When ordered ScIn0.5Al0.5O3 (R3) is calculated with MACE-MPA-0 (machine-learned potential), the formation energy is -3.01 eV per atom.

When In3Ga2P2As3 (R3m) is calculated with revPBE+D3(BJ) (remark: doubtful: it includes the strain energy of another functional's geometry), the formation energy is -0.14 eV per atom.

We ran PBEsol on AuIn3 (C2/m) and found that its volume is 23.3 Å³ per atom.

We ran PBEsol on CuAu-ordered GaAs0.5Sb0.5 (with the lattice vectors of Al2AsSb) (remark: doubtful) and found that its bulk modulus is 57 GPa.

We ran PET-OMAD-S (machine-learned potential) on Ge2Sb2Se5 (Cm) and found that its volume is 25.2 Å³ per atom.

We ran MACE-MPA-0+D3(BJ) (machine-learned potential) on Li2SbNbO6 (R-3) and found that its elastic constant C44 is 106.3 GPa, its Poisson's ratio (Hill average) is 0.229, its longitudinal speed of sound in a polycrystal is 7.278 km/s, its transverse speed of sound in a polycrystal is 4.314 km/s and its elastic Debye temperature is 645.1 K.

We ran PBEsol on InGaN2 (R3m) and found that its volume is 13.4 Å³ per atom.

We ran PBE on NiFe2 (I4/mmm) ((001)-plane biaxial strain: +1.6%) and found that its density of states within about 0.2 eV of the Fermi level is 0.830 states/eV per atom, its mean Fermi velocity is 3.426 10⁵ m/s, its spin polarisation near the Fermi level is -53.83 %, its largest spin moment on one atom is 2.594 μB and its mean in-plane stress, positive in tension is 3.725 GPa.

When K6Mn2O5 (P42/mnm) is calculated with r²SCAN, the largest spin moment on one atom is 4.210 μB.

When ordered Hf0.5Zr0.5SiO4 (Amm2) is calculated with MACE-MPA-0 (machine-learned potential), the volume is 11.9 Å³ per atom.

We ran PBE on Al2NP (P3m1) and found that its shear modulus (Hill average) is 56.18 GPa, its Young's modulus (Hill average) is 144.2 GPa, its elastic constant C11 is 177.9 GPa, its elastic constant C12 is 77.59 GPa, its elastic constant C13 is 62.06 GPa and its elastic constant C33 is 247.1 GPa.

We ran LDA on AlBN2 (P-6m2) and found that its volume is 11.9 Å³ per atom.

When GaSc5N6 (Cm) is calculated with PBE, the hole mass (harmonic mean over directions) is 0.379 m_e.

When Cr2Cd4O7 (P63/mmc) is calculated with PBE+U, the largest spin moment on one atom is 3.110 μB.

We ran PBE on NiIrRu2Si8 (R3m) (under an applied pressure of 15 GPa) and found that its change in volume is -7.668 %.

When ordered Ga0.75Al0.25N (P3m1) ((0001)-plane biaxial strain: +2%) is calculated with GFN1-xTB (tight binding), the lowest optical phonon at the zone centre (negative if imaginary) is 71.75 cm⁻¹.

When beta-silicon nitride (+1.2% [1-100] uniaxial strain) is calculated with PBEsol, the hole mass (harmonic mean over directions) is 0.989 m_e, the energy relative to the unstrained cell is 1.469 meV/atom and the uniaxial stress, positive in tension is 3.727 GPa.

We ran PET-OMAD-S (machine-learned potential) on ordered BaZr0.5Ti0.5O3 (Amm2) ((001)-plane biaxial strain: +2%) and found that its energy relative to the unstrained cell is 9.727 meV/atom and its mean in-plane stress, positive in tension is 5.456 GPa.

We ran rev-vdW-DF2 on ordered Sn0.5Ge0.5Se0.5Te0.5 (Pmc21) and found that its volume is 27.8 Å³ per atom.

When AlIn3Sc2N6 (Pm) is calculated with SevenNet-l3i5 (machine-learned potential), the formation energy is -0.63 eV per atom.

When CuNi2 (I4/mmm) (under biaxial strain of +2% in the (001) plane, other dimensions fixed) is calculated with MEAM (force field), the energy relative to the unstrained cell is 9.777 meV/atom and the mean in-plane stress, positive in tension is 6.650 GPa.

We ran PBE on Ga2Pb (Fd-3m) and found that its density of states within about 0.2 eV of the Fermi level is 0.444 states/eV per atom.

We ran PBEsol on NiAs-type PtSn (P63/mmc) (-2% uniaxial strain along [1-100]) and found that its density of states within about 0.2 eV of the Fermi level is 0.365 states/eV per atom, its mean Fermi velocity is 9.655 10⁵ m/s, its energy relative to the unstrained cell is 1.754 meV/atom and its uniaxial stress, positive in tension is -1.582 GPa.

When SnSi6C7 (R3m) (under biaxial strain of +3% in the (0001) plane, other dimensions fixed) is calculated with GFN1-xTB (tight binding), the hole mass (harmonic mean over directions) is 1.079 m_e.